Calculated properties

According to DFT (r2SCAN), the B4O3N2(0001) surface (P31m) has a surface energy of 0.0 J m-2.

According to DFT (r2SCAN), the Mo3Sb(210) surface (Pm-3n) has a surface energy of 1.9 J m-2.

At the DFT (r2SCAN) level, the (0001) surface of LiLuTe2 (P-3m1) (another cut) (remark: may be polar) shows a surface energy of 0.8 J m-2.

According to DFT (r2SCAN), the silver aluminate(100) surface (Pna21) has a surface energy of 1.3 J m-2.

At the DFT (r2SCAN) level, the Sr2OF2(0001) surface (P-3m1) shows a surface energy of 0.3 J m-2.

According to r2SCAN+rVV10, the CuHg2AlTe4(230) surface (Pmn21) has a surface energy of 0.3 J m-2.

According to r2SCAN+rVV10, the LiMg2InTe4(101) surface (I-4) (remark: may be polar) has a surface energy of 0.6 J m-2.

At the r2SCAN+rVV10 level, the (102) surface of WReON3H2 (Pm) (remark: may be polar) shows a surface energy of 1.6 J m-2.

At the DFT (r2SCAN) level, the ZrFe4Si2(130) surface (Pnnm) shows a surface energy of 2.2 J m-2.

At the DFT (r2SCAN) level, the Sn12Ge4Si(100) surface (Fd-3m) shows a surface energy of 0.7 J m-2.

At the DFT (r2SCAN) level, the (102) surface of SrRhGa4 (Pmma) shows a surface energy of 1.0 J m-2.

According to DFT (r2SCAN), the (010) surface of Sr7Sn23Sb2O32 (P1) (remark: may be polar) has a surface energy of 0.3 J m-2.